Calculations on a (110) slab of Ge2Si2TiW (F222, no. 22) (t_film = 6.2 Å) with r2SCAN yield a density of states within about 0.2 eV of the Fermi energy of 0.527 states/eV per atom.
With PET-OMAD-S (machine-learned potential), we obtain for Mg2N4SiSn (I-4, no. 82) (remark: without LO-TO splitting) a maximum zone-center phonon frequency (no LO-TO splitting) of 755 1/cm.
Calculations on a (11-20) slab of AlInO4Zn (R3m, no. 160) (t_film = 8.2 Å) with r2SCAN yield a VBM depth below vacuum of 6.24 eV.
With PBE, we obtain for a (010) slab of C5HfNb2Ta2 (Cm, no. 8) (t_film = 4.5 Å) (remark: doubtful: it includes the strain energy of another functional's geometry) a surface energy of 1.78 J/m^2.
Calculations on C5Hf2Ta3 (R-3m, no. 166) with r2SCAN yield a lattice parameter a of 3.199 Å and a unit-cell edge length c of 39.27 Å.
Calculations on an In-for-Zn substitution (In_Zn) in AlGaO4Zn (Imma, no. 74) (1-in-4 replacement) with PET-OMat-S (machine-learned potential) yield an energy of substitution of 1.97 eV.
Calculations on AlGaSe8V2 (C2, no. 5) with PBE (remark: doubtful: it includes the strain energy of another functional's geometry) yield an enthalpy of formation of -0.49 eV/atom.
With PET-OMAD-S+D3(BJ) (machine-learned potential), we obtain for BiS3Sb (P21/m, no. 11) an enthalpy of formation of -0.44 eV/atom.
With B3LYP, we obtain for O4Sn3Zn (I4mm, no. 107) a theoretical bandgap energy of 2.51 eV.
Calculations on Fe2PdPt (I4/mmm, no. 139) with r²SCAN+rVV10 (remark: doubtful: it includes the strain energy of another functional's geometry) yield an enthalpy of formation of -0.23 eV/atom.
Calculations on a neutral Te vacancy defect (v_Te) (next to 2 Bi and 1 Sb) in a sheet of BiSbSeTe2 (20 atoms per supercell) with PBE (remark: doubtful) yield a conduction band minimum below the vacuum level of 4.34 eV.
Calculations on O4SiSn (C2221, no. 20) with PBE yield an orientationally averaged effective hole mass (harmonic average) of 4.082 mₑ.